Within SevenNet-0 (machine-learned potential), calcium replacing strontium (Ca(Sr)) (6-fold site) in Sr3SiO5 (space group P4/ncc) (1 in every 12 substituted) is found to have a substitutional energy of -0.14 eV.
Carbon replacing nitrogen (C(N)) (site 1 of 5) in Cr2TiW2N5 (space group P3m1) (1 in every 20 substituted) was studied in DFT (PBEsol), where its substitutional energy equals 0.36 eV.
Within hybrid DFT (HSE06), sulfur replacing phosphorus (S(P)) (site 5 of 5) in In8P5As3 (space group P3m1) (1 in every 15 substituted) (remark: doubtful) is found to have a substitutional energy of 0.37 eV.
Mn substituting for Ta in TaAl2 (space group Pnma) (1 in 8) was studied in SevenNet-0 (machine-learned potential), where its substitutional energy equals 0.50 eV.
Within GAM, S substituting for N in Zr5Al3N (space group P63/mcm) (1 in 4) (remark: doubtful: it includes the strain energy of another functional's geometry) is found to have a substitutional energy of 0.06 eV.
Within PET-OMat-S (machine-learned potential), Se substituting for Cl in a sheet of CaZnAsCl (1 in 8) is found to have a substitutional energy of 2.20 eV.
Iodine replacing selenium (I(Se)) in MgCu2SnSe4 (space group P-42m) (1 in every 16 substituted) was studied in optPBE-vdW (remark: doubtful: it includes the strain energy of another functional's geometry), where its substitutional energy equals 0.13 eV.
Within DFT (r2SCAN), lead replacing aluminum (Pb(Al)) in ScIn2AlN4 (space group R3m) (1 in every 4 substituted) is found to have a substitutional energy of 5.96 eV.
Within MACE-MPA-0 (machine-learned potential), Sb substituting for Mg (12-fold site) in MgB7 (space group C2/m) (1 in 8) is found to have a substitutional energy of 4.98 eV.
Within MS-B86bl, tantalum replacing zirconium (Ta(Zr)) (site 1 of 2) in Zr3Ir2NiZnAl2 (space group Cm) (1 in every 9 substituted) (remark: doubtful: it includes the strain energy of another functional's geometry) is found to have a substitutional energy of 0.92 eV.
Within hybrid DFT (HSE06), Cd substituting for Ca (next to 3 Ca, 1 Mg and 12 Pd) in Ca3MgPd8 (space group R3m) (1 in 12) (remark: doubtful: it includes the strain energy of another functional's geometry) is found to have a substitutional energy of 1.30 eV.
Mo substituting for Sn in IrSn (space group P-3m1) (1 in 18) was studied in hybrid DFT (HSE06), where its substitutional energy equals 1.55 eV.
Barium replacing strontium (Ba(Sr)) in SrRu2BGe2 (space group P4/mmm) (1 in every 4 substituted) was studied in r2SCAN+SOC (remark: doubtful: it includes the strain energy of another functional's geometry), where its substitutional energy equals 0.42 eV.
Within DFT (PBEsol), S substituting for O (next to 1 Ge) in Ba2MgGe2O7 (space group P-421m) (1 in 14) is found to have a substitutional energy of 2.40 eV.
Si substituting for Ga in In2GaAs2Sb (space group P-3m1) (1 in 4) was studied in PET-OMat-S (machine-learned potential), where its substitutional energy equals 0.38 eV.
Within DFT (r2SCAN), Sr substituting for Rb (6-fold site) in Rb3RhH6 (space group Fm-3m) (1 in 12) is found to have a substitutional energy of 0.91 eV.
Magnesium replacing nickel (Mg(Ni)) in B2 NiAl (1 in every 16 substituted) was studied in optB86b-vdW (remark: doubtful: it includes the strain energy of another functional's geometry), where its substitutional energy equals 2.07 eV.
Within MACE-MPA-0 (machine-learned potential), tungsten replacing zirconium (W(Zr)) in ZrTa2Si2 (space group P4/mbm) (1 in every 6 substituted) is found to have a substitutional energy of 0.77 eV.
Within DFT (PBEsol), zinc replacing indium (Zn(In)) in Ba3Pd7In2 (space group C2/m) (1 in every 6 substituted) is found to have a substitutional energy of -0.01 eV.
Within DFT (r2SCAN), nickel replacing platinum (Ni(Pt)) (next to 6 Pt and 6 Rh) in Rh2Pt7 (space group P-31m) (1 in every 21 substituted) (remark: doubtful: the cells may be in different spin or electronic states, so their differences needn't come from the stated change) is found to have a substitutional energy of -0.36 eV.
Within hybrid DFT (HSE06), S substituting for Se in Hf4SnC2Se (space group P-6m2) (1 in 4) is found to have a substitutional energy of -0.59 eV.
Palladium replacing cobalt (Pd(Co)) in Co2ZrSi2 (space group I4/mmm) (1 in every 10 substituted) was studied in MACE-MPA-0 (machine-learned potential), where its substitutional energy equals 0.32 eV.
Within r2SCAN+rVV10, fluorine replacing oxygen (F(O)) (next to 2 Ge) in Ba2CuGe2O7 (space group P-421m) (1 in every 28 substituted) is found to have a substitutional energy of 0.23 eV.
Within DFT (PBEsol), platinum replacing palladium (Pt(Pd)) in full-Heusler TiPd2Sn (1 in every 16 substituted) is found to have a substitutional energy of -0.11 eV.
Yttrium replacing calcium (Y(Ca)) in CaNiO3 (space group R-3c) (1 in every 8 substituted) was studied in DFT (PBEsol), where its substitutional energy equals -3.62 eV.
Within HSE06+D3(BJ), phosphorus replacing selenium (P(Se)) in BeSe (space group P4/nmm) (1 in every 16 substituted) (remark: doubtful: it includes the strain energy of another functional's geometry) is found to have a substitutional energy of 2.83 eV.
Copper replacing gold (Cu(Au)) (6-fold site) in Ba2Pt5Au5 (space group Pmmm) (1 in every 10 substituted) was studied in DFT (PBEsol), where its substitutional energy equals 0.18 eV.
Within DFT (r2SCAN), Pb substituting for In (site 2 of 3) in In3GaAl2As6 (space group Cm) (1 in 9) is found to have a substitutional energy of 1.54 eV.
Within hybrid DFT (HSE06), In substituting for Al in Al2Se3 (space group I41md) (1 in 16) (remark: doubtful: it includes the strain energy of another functional's geometry) is found to have a substitutional energy of 0.89 eV.
Within optB88-vdW, rhodium replacing platinum (Rh(Pt)) in Cr3Si-type Nb3Pt (1 in every 8 substituted) (remark: doubtful: it includes the strain energy of another functional's geometry) is found to have a substitutional energy of 0.59 eV.
Within rev-vdW-DF2, niobium replacing zirconium (Nb(Zr)) in ZrNiCuSi2 (space group I-4m2) (1 in every 5 substituted) (remark: doubtful: it includes the strain energy of another functional's geometry) is found to have a substitutional energy of 1.41 eV.
Sulfur replacing phosphorus (S(P)) (next to 1 Al, 2 Ga and 1 In) in InGa4Al3P8 (space group P-42m) (1 in every 16 substituted) was studied in r2SCAN+D3(BJ)-ATM, where its substitutional energy equals 0.37 eV.